Calculated properties

* Bi2NiO6 (Pnnm): r2SCAN+U net moment 0.00 μB per atom
* Ti2OF5 (Imm2): r2SCAN+U net moment 0.12 μB per atom
* Y2BiFeO7 (Imma): r2SCAN+U net moment 0.00 μB per atom
* Sr2RuO5 (Pnma): r²SCAN net moment 0.00 μB per atom
* La2Cu2O5 (P42/m): r²SCAN net moment 0.00 μB per atom
* VS2 (Fmm2): r2SCAN+rVV10 net moment 0.00 μB per atom
* K2CuP4O12 (Cc): r²SCAN net moment 0.05 μB per atom
* ZnCoON (P4/nmm): r²SCAN net moment 0.00 μB per atom
* VS3 (P21/m): r2SCAN+rVV10 net moment 0.00 μB per atom
* La2MgMoO6 (P-1): r2SCAN+U net moment 0.00 μB per atom
* Ba2Ag(BO3)2 (C2/m): r²SCAN net moment 0.00 μB per atom
* Pd23Pt6Sb (I4/mmm): r²SCAN net moment 0.28 μB per atom